Simulation summary

crystal  case  functional  remark  surface reaction barrier starting from the adsorbed state [eV]  transition-state level, with the zero of energy at the separated reactants [eV]
W(110) (clean surface)  reaction Hf(OtBu)4 → C16H35HfO4* + H* (by C-H scission; Hf(OtBu)4 = tetrakis(tert-butoxo)hafnium), 1.48 nm² supercell  rev-vdW-DF2//r2SCAN+rVV10  r2SCAN+rVV10 missed its lab check on barriers  0.46  -2.23